Calculated properties

Crystal & Functional & Remark & Harmonic heat capacity (500 K) [J/(g K)] & Harmonic heat capacity (600 K) [J/(g K)] \\
\hline
a-Al$_{2}$O$_{3}$–La$_{2}$O$_{3}$ (72 mol% Al$_{2}$O$_{3}$, 28 mol% La$_{2}$O$_{3}$) & r2SCAN+rVV10 & a learned potential made the glass & 0.652 & 0.681 \\